Calculated properties

We ran harmonic transition-state theory on optB88-vdW//rev-vdW-DF2 on the reaction CH3N(CH3)NH* → CH3N(CH2)NH* + H* on Pt(111) (remark: the same calculation in rev-vdW-DF2 missed its lab check on barriers; the barrier may be too low, as DFT didn't follow the whole path) and found that its log10(k1/s⁻¹), forward step, T = 200 °C is 6.3, its log10(k1/s⁻¹), forward step, T = 300 °C is 7.8, its log10(k1/s⁻¹), forward step, T = 400 °C is 8.9 and its log10 of the backward rate constant in site⁻¹ s⁻¹ at 300 °C and unit coverages is 7.9.

When Zn on Al's site next to a vacancy of N in wurtzite AlN in P63mc (charge -1, spin 1/2, about Cs symmetry, nucleus: Al with 3 N at 1.90 to 1.94 Å, 3.11 Å from the atom with the most spin, mean of 2 alike) is calculated with PBEsol on HSE06 geometries, the ²⁷Al nuclear quadrupole coupling constant (NQCC) is 6.25 MHz and the spin-up minus spin-down electron count in the atom's Voronoi cell is 0.162 electrons.

When the gas-phase electron-impact process WOCl₄·py + e⁻ → WCl₄·py⁺ + O + 2 e⁻ (py: pyridine) is calculated with ωB97M-V//ωB97X-D3(BJ) (remark: not checked against measurements), the thermochemical onset at 0 K is 12.98 eV.

We ran HSE06 on r²SCAN geometries on an In atom (bonded to 6 O; 3.61 Å from the defect) at an O vacancy holding two H (charge 0; as two H on metals; the missing O was bonded to 2 In and 2 Zn; nearest metals In at 2.0 Å, Zn at 2.0 Å, Zn at 2.2 Å, In at 2.7 Å and Ga at 3.3 Å) in a-InGaZnO₄ (cooling rate 3 K/ps) (remark: such values missed their lab check, which had only other elements; a learned potential made the glass) and found that its ¹¹⁵In quadrupolar coupling constant C_Q is -90 MHz.

When the tellurium-boron pair (Te_Si–B_Si) in diamond cubic elemental silicon (charge 0, spin 1/2, about Cs symmetry, nucleus: Si with 3 Si at 2.34 Å and 1 Te at 2.64 Å, 4.21 Å from the atom with the most spin) is calculated with DD-PBE0 on HSE06 geometries (remark: the cell is far too small for this state; sensitive to the k-mesh; the isotropic part lacks core polarization), the Fermi-contact hyperfine coupling a for silicon-29 is -4.64 MHz and the anisotropic part b of the silicon-29 hyperfine interaction (where A∥ = a + 2b) is -6.82 MHz.

When the magnesium-iron pair (Mg_Ga–Fe_Ga) in β-gallia in No. 12 (charge -1, spin 5/2, on the Ga site with 6 O at a mean 2.00 Å and the Ga site with 6 O at a mean 2.00 Å, about C1 symmetry, nucleus: O with 2 Ga at 1.84 to 1.97 Å, 1 Fe at 2.07 Å and 1 Mg at 2.14 Å, 2.07 Å from the atom with the most spin) is calculated with HSE06, the ¹⁷O A_iso is -11.0 MHz, the ¹⁷O anisotropic hfi parameter (A∥ − a)/2 is -2.59 MHz, the spin-up minus spin-down electron count in the atom's Voronoi cell is 0.085 electrons, the local s-channel spin population (PAW-sphere projection) is 0.007 electrons and the p contribution to the site's PAW-sphere spin magnetisation is 0.067 electrons.

We ran a mean-field microkinetic model on r²SCAN+rVV10//rev-vdW-DF2 (worse than guessing on published processes) on thermal ALD of Ru on Ru(10-15) from Ru(C6H6)(chd), then HCOOH (doses: 10 Pa for 2 s then 100 Pa for 10 s, with 5 s purges, chd: 1,3-cyclohexadiene) (remark: this model missed its lab check; every site acts as a step edge in the model; the precursor already loosens a ligand as it lands; the model has no sink for the precursor's carbon, so any that stays limits growth; no growth of Ru; that may be false, as this functional puts deposition too far uphill; a gap in growth may be false, as a full layer can jam in the model) and found that its net per-cycle Ru growth at 300 °C is 0.0053 atoms/nm².

When the reaction SiHCl3* → SiHCl2* + Cl* on Si-terminated PtSi(011) (axes b < a < c) precovered with 3.8 PF3 per nm² (in-plane cell area 1.58 nm²) is calculated with RPBE//rev-vdW-DF2 (remark: the layer has a lower arrangement that the search missed; the barrier may be too high, as the path starts above the reactants' lowest state; the layer rearranges into a higher form than its reference, and a lower one may exist; the saddle is mainly another motion than the bond's breaking), the TS energy vs. gas-phase reactant is 1.81 eV.

We ran G0W0@ωB97X-D3(BJ)//ωB97X-D3(BJ) on gaseous GaBr (name: gallium monobromide) and found that its binding energy of occupied level 1, counted from the highest, with levels of like energy grouped is 9.5 eV.

When gaseous ZnH (name: zinc monohydride) is calculated with binary-encounter-Bethe (BEB) theory on G0W0 levels//ωB97X-D3(BJ) (remark: not checked against measurements), the k_ion (Maxwellian electrons, kBT = 2 eV) is 4e-16 m³/s, the k_ion (Maxwellian electrons, kBT = 3 eV) is 2.1e-15 m³/s, the k_ion (Maxwellian electrons, kBT = 5 eV) is 9.6e-15 m³/s and the k_ion (Maxwellian electrons, kBT = 10 eV) is 3.7e-14 m³/s.

When Si-site Ta impurity at the basal 90° Shockley partial dislocation with C core in carborundum (SiC) in No. 186 (4H polytype, Burgers vector 1/3⟨1-100⟩, line along ⟨11-20⟩, glide plane (0001), core structure: glide set, with the double-period reconstruction, one defect per 12.3 Å of line) is calculated with HSE06 on r²SCAN geometries (remark: the same calculation in r2SCAN missed its lab check in Si), the segregation energy from the bulk (charge state +1) to the dislocation core (charge state -1), Fermi level at mid-gap, sign chosen so that positive means attraction is 0.91 eV and the dislocation binding energy of the defect with charge +1, positive if attractive is 0.89 eV.

We ran RPBE on rescaled r²SCAN geometries on the V_Mo–Ar complex in molybdenum mononitride (MoN) in No. 62 (argon with 6 N and 8 Mo in its coordination shell) (remark: not checked against measurements; the small cell strains the interstitial, raising its energy) and found that its interstitial Ar–vacancy binding energy without zero-point correction (positive = attractive) is 5.13 eV and its Ar–vacancy binding energy (relative to interstitial Ar, positive for attraction, with r2SCAN ZPE correction) is 5.13 eV.

When Zn+W co-substituted GaN in the zinc blende structure (cation site fractions: Zn 25%, W 8.33%) (σ = 0, single SQS configuration, Ga₃₂Zn₁₂W₄N₄₈) is calculated with LDA (remark: not checked against measurements), the relative energy (wurtzite phase = 0) is -44.5 meV per formula unit.

We ran rev-vdW-DF2 on Al(CH₃)₂Cl* → Al(CH₃)₂* + Cl* on Br-precovered, Al-terminated Al₃Ta(110) (7.2 Br/nm²) (in-plane cell area 1.4 nm²) (remark: the layer has a lower arrangement that the search missed; the surface itself rearranges; counts from the reactant's rearranged layer; may include a further rebuilding of the surface) and found that its Al-Cl bond length in the transition state (breaking bond) is 3.73 Å, its magnitude of the imaginary frequency at the transition state in the rigid-slab approximation is 50 cm-1, its net atomic Bader charges summed over the adsorbate in the transition state is 0.01 e and its zero-point energy correction to the forward activation energy is -0.01 eV.

When La on Ir's site in IrAl in Pm-3m is calculated with r2SCAN (remark: not checked against measurements; the ideal crystal is unstable in this method; may not be converged with the cell's size), the defect formation energy of dissolved La, chemical potentials fixed by bulk La and bulk Ir is 6.66 eV.

When a gold-on-aluminum substitution (Au_Al) in alpha-aluminium oxide in No. 167 (net spin moment: 2 μB for charge 0, 1 μB for charge -1) is calculated with r2SCAN (remark: such values missed their lab check), the emission FWHM at 0 K for electron capture in charge state 0 is 0.62 eV and the FWHM at 0 K of the luminescence from hole capture by a centre of charge -1 is 0.60 eV.

When a single Mg atom adsorbed at an A-type, square-microfaceted step of Co(0001) is calculated with transition-state theory on r²SCAN+rVV10 with RPBE's prefactor (remark: this method missed its lab check on barriers; the prefactor is assumed, and may be tenfold off), the exchange rate per path for step descent at 25 °C is 0.15 s⁻¹, the exchange rate per path for step descent at 100 °C is 62 s⁻¹, the exchange rate per path for step descent at 250 °C is 57000 s⁻¹ and the exchange rate per path for step descent at 400 °C is 2.5e+06 s⁻¹.

When an O atom (bonded to 3 Ga; 2.70 Å from the defect) at an O vacancy holding one H (charge +1; as H on metal; the missing O was bonded to 3 Ga; nearest metals Ga at 1.8 Å, Ga at 1.9 Å, Ga at 2.2 Å, Ga at 3.6 Å and Ga at 3.8 Å) in amorphous In-Ga oxide (In:Ga = 1:5) is calculated with HSE06 on r²SCAN geometries (remark: such values missed their lab check; a learned potential made the glass), the electric quadrupole coupling constant C_Q of the O-17 nucleus is 6.10 MHz.

When Mg on B's site next to a vacancy of N in BN in F-43m (charge +1, spin 1/2, about C3v symmetry, nucleus: B with 4 N at 1.54 to 1.61 Å, 2.36 Å from the atom with the most spin, mean of 3 alike) is calculated with HSE06 (remark: in a test radical the isotropic part was over 25% off the all-electron value), the ¹¹B Fermi contact term A_iso is 3.51 MHz and the ¹¹B anisotropic hyperfine constant b (A∥ = a + 2b) is 0.85 MHz.

When an ordered monolayer of the alkyne C20H38 (R-C≡CH → RCC* + ½ H2, R = octadecyl) on pristine (111) facet of Ni (coverage 5.5 molecules nm⁻², 2 per surface cell) is calculated with rev-vdW-DF2 (remark: not checked against measurements; uncertain by about 0.2 μB), the FM slab spin moment difference, coated minus uncoated is -1.2 μB per molecule.

We ran LAK on r²SCAN geometries on an O atom (neighbours Zn at 2.01 Å (which has 4 O), Zn at 2.04 Å (3 O), Zn at 2.05 Å (4 O), Zn at 2.10 Å (4 O), Zn at 2.44 Å (5 O); 3.21 Å from the defect) at an O vacancy with one H 2.2 Å away (charge -1; as H on metal; the missing O was bonded to 1 In and 3 Zn; the metals nearest to the vacant site are Zn at 1.6 Å, In at 1.9 Å, Zn at 2.1 Å, Zn at 2.2 Å and Zn at 3.2 Å) in a-In-Zn-O (cation ratio In:Zn = 1:3) (remark: such values missed their lab check; a learned potential made the glass; the structure isn't a minimum in HSE06; it may ionize in a larger cell; metals trap two of the electrons, and in HSE06 such forms are almost never as stable as charge +1) and found that its electric quadrupole coupling constant C_Q of the O-17 nucleus is -3.85 MHz and its η (EFG) is 0.76.

We ran PBEsol (partly with r²SCAN force constants) + T-matrix and Boltzmann transport on a manganese-on-zinc substitution (Mn_Zn) in wurtzite zinc monoxide in No. 186 (neutral defect with 5 unpaired electrons, concentration 1 × 10²⁰ cm⁻³, directionally averaged) (remark: the same calculation in r2SCAN missed its lab check; leaves out scattering by the defect's spin or reorientation) and found that its reduction in lattice thermal conductivity at 300 K is 9.4 % and its 300 K thermal resistivity rise due to defects is 2.2 m K/kW.

We ran binary-encounter-Bethe (BEB) theory on G0W0 levels//ωB97X-D3(BJ) on gaseous Zr(NH2)(NMe2)2 (name: amidobis(dimethylamido)zirconium) (remark: not checked against measurements) and found that its k_ion (Maxwellian electrons, kBT = 2 eV) is 2.7e-15 m³/s, its k_ion (Maxwellian electrons, kBT = 3 eV) is 1.2e-14 m³/s, its k_ion (Maxwellian electrons, kBT = 5 eV) is 5.2e-14 m³/s and its k_ion (Maxwellian electrons, kBT = 10 eV) is 2.2e-13 m³/s.

We ran r2SCAN on a free-standing (010) nanofilm (thickness 1.16 nm) of Cu₃Al in No. 59 ([100] transport at 300 K, Al/Cu-terminated on both sides, 9 atomic layers, axes chosen so that a is shorter than b) (remark: not checked against measurements) and found that its ballistic conductance divided by width (Gb/W) is 13.7 G₀/nm, its ballistic Landauer conductance per cross-sectional area G/A is 0.916 ×10¹⁵ S/m², its ballistic conductance per unit area relative to bulk is 0.871 and its conductivity normalised by its bulk value at the same constant τ is 0.925.